Crystal	Case	Functional	Remark	log10 of the reverse rate constant in s⁻¹ at 400 °C	log10 of the reaction probability at 400 °C
W(110), with half a layer of O in threefold hollows (2×1)	reaction [C4H9S]* + MoCl5 → Cl* + [C4H9S]MoCl4 at a full inhibitor layer of butanethiol (bound by BuSH → C4H9S* + ½ H2; 5.3 per nm²), 1.70 nm² cell, gas at 10 Pa	transition-state theory on r2SCAN+rVV10	not checked against measurements; a higher saddle may lie on the way; an inhibitor lifts off the surface, over an unknown barrier; each molecule is taken to wait as the bound ion; from a constrained structure, not a true saddle; with estimated vibrations	0.3	-6.2